Simulation summary

According to DFT (PBEsol), Ta3VCr8 (space group P-4m2) has a cell volume per atom of 13.1 Å^3/atom.

According to EAM (force field), Mg2NiAg (space group Fm-3m, No. 225) has a cell volume per atom of 18.3 Å^3/atom.